At the DFT (r2SCAN) level, interfacial Ge in the Mo(110)/Ta-TaN(0001) coincidence interface (Ta-terminated TaN, WC structure type) (most stable site, one solute atom per 1.05 nm², matched at 15:14 surface cells, rotated by 0.4°, TaN strained by 1.4% and -0.7%) (remark: an idealized interface, with no sites tried inside the TaN) shows a distance from the Ge solute to the nearest Mo atom of 2.68 Å, a distance from the Ge solute to the nearest Ta atom of 2.74 Å, a Q_Bader(Ge solute) of -0.67 e and a V_Vor(Ge solute) of 16.3 Å^3.